First-principles data

LaNiCuSi<sub>2</sub>(100) slab (space group I-4m2), 6.1 Å thin film by r2SCAN meta-GGA => E<sub>vac</sub> − E<sub>F</sub> 3.84 eV